InS (indium(II) sulfide) (Pm-3m, cubic)
functional: MS0
enthalpy of formation: -0.1 eV atom⁻¹
experiment: InS (Pnnm): formation enthalpy = -32 kcal/mol, or -0.694 eV/atom (298 K)

NbAg4 (C2/m)
functional: DFT-HSE06
remark: doubtful: it includes the strain energy of another functional's geometry
enthalpy of formation: 0.4 eV atom⁻¹

ordered Mo<sub>0.5</sub>W<sub>0.5</sub>B<sub>2</sub> (R-3m, rhombohedral), R-3m ordered phase, 0% dissimilar pairs
functional: GAM
enthalpy of formation: -0.6 eV atom⁻¹

Sc4Fe3Pd (Cmmm)
functional: DFT-r2SCAN
enthalpy of formation: -0.2 eV atom⁻¹

ScTaAu<sub>8</sub> (P4/m, tetragonal)
functional: r2SCAN+SOC
remark: doubtful: it includes the strain energy of another functional's geometry
enthalpy of formation: -0.3 eV atom⁻¹

Nb<sub>2</sub>Pd<sub>4</sub>InGa (Pmmm, orthorhombic)
functional: r2SCAN+SOC
remark: doubtful: it includes the strain energy of another functional's geometry
enthalpy of formation: -0.4 eV atom⁻¹

K<sub>2</sub>AcBiSe<sub>4</sub> (P2/m, monoclinic)
functional: DFT-HSE06
enthalpy of formation: -1.4 eV atom⁻¹

Pb<sub>2</sub>SnS<sub>3</sub> (I4/mmm, tetragonal)
functional: DFT-r2SCAN
enthalpy of formation: -0.6 eV atom⁻¹

Ti3SbO2 (P-3m1)
functional: DFT-PBEsol
enthalpy of formation: -1.7 eV atom⁻¹

V<sub>2</sub>TiSi<sub>2</sub>C<sub>5</sub> (P3m1, trigonal)
functional: PET-OMat-S (machine-learned potential)
enthalpy of formation: 0.0 eV atom⁻¹

Cu2CdSiSSe3 (Cm)
functional: PET-OMat-S (machine-learned potential)
enthalpy of formation: -0.4 eV atom⁻¹

BaTiSe<sub>3</sub> (barium titanium selenide) (P6<sub>3</sub>/mmc, hexagonal)
functional: LAK
remark: doubtful: it includes the strain energy of another functional's geometry
enthalpy of formation: -1.6 eV atom⁻¹

HfPtSi (P-62m)
functional: SevenNet-l3i5 (machine-learned potential)
enthalpy of formation: -1.1 eV atom⁻¹

Pd<sub>3</sub>Au<sub>8</sub> (C2/m, monoclinic)
functional: LAK
remark: doubtful: it includes the strain energy of another functional's geometry
enthalpy of formation: -0.1 eV atom⁻¹

VTi<sub>3</sub>S<sub>4</sub>Te<sub>4</sub> (P3m1, trigonal)
functional: r2SCAN+rVV10
enthalpy of formation: -1.1 eV atom⁻¹

VNi<sub>2</sub>Si<sub>3</sub> (R3m, rhombohedral)
functional: PET-OMat-S (machine-learned potential)
enthalpy of formation: -0.3 eV atom⁻¹

MnCr3Te4 (P-42m)
functional: PET-OMat-S (machine-learned potential)
enthalpy of formation: 0.1 eV atom⁻¹

Ni<sub>2</sub>Ag<sub>3</sub>Cu<sub>2</sub> (C2/m, monoclinic)
functional: MACE-MPA-0 (machine-learned potential)
enthalpy of formation: 0.2 eV atom⁻¹

CsKLaBiSe<sub>4</sub> (P2/m, monoclinic)
functional: PBEsol+D3(BJ)
remark: doubtful: it includes the strain energy of another functional's geometry
enthalpy of formation: -1.4 eV atom⁻¹

Cd<sub>3</sub>Hg<sub>2</sub>S<sub>3</sub>Te<sub>2</sub> (I-4m2, tetragonal)
functional: DFT-HSE06
enthalpy of formation: -0.5 eV atom⁻¹

La3Au2 (R-3c)
functional: r2SCAN+SOC
enthalpy of formation: -0.7 eV atom⁻¹

Sc<sub>3</sub>VN<sub>4</sub> (P2/c, monoclinic)
functional: DFT-r2SCAN
enthalpy of formation: -2.0 eV atom⁻¹

AgSn2Sb (R-3m)
functional: DFT (LDA)
remark: doubtful: it includes the strain energy of another functional's geometry
enthalpy of formation: 0.1 eV atom⁻¹

Ca<sub>2</sub>HgO<sub>3</sub> (Immm, orthorhombic)
functional: DFT (LDA)
enthalpy of formation: -2.3 eV atom⁻¹

MgSnCSe (Amm2, orthorhombic)
functional: DFT-r2SCAN
enthalpy of formation: 0.0 eV atom⁻¹

PtV<sub>2</sub>Ge<sub>4</sub> (R-3m, rhombohedral)
functional: DFT-r2SCAN
enthalpy of formation: -0.2 eV atom⁻¹

V<sub>3</sub>Al (Cmcm, orthorhombic)
functional: DFT-PBEsol
enthalpy of formation: -0.1 eV atom⁻¹

PdPtSi2 (Pmc21)
functional: SevenNet-l3i5 (machine-learned potential)
enthalpy of formation: -0.6 eV atom⁻¹

Zr<sub>2</sub>FeSi<sub>3</sub> (P6<sub>3</sub>/mmc, hexagonal)
functional: revTPSS
remark: doubtful: it includes the strain energy of another functional's geometry
enthalpy of formation: -0.8 eV atom⁻¹

C<sub>3</sub>H<sub>20</sub>N<sub>4</sub>Se<sub>10</sub> (Fmm2, orthorhombic)
functional: HSE06+D3(BJ)
enthalpy of formation: -0.1 eV atom⁻¹

TiRe<sub>3</sub>S<sub>4</sub>Se<sub>4</sub> (P3m1, trigonal)
functional: DFT (LDA)
remark: doubtful: it includes the strain energy of another functional's geometry
enthalpy of formation: -0.5 eV atom⁻¹

Li<sub>2</sub>MgSnSe<sub>4</sub> (I-4, tetragonal)
functional: MACE-MPA-0 (machine-learned potential)
enthalpy of formation: -1.0 eV atom⁻¹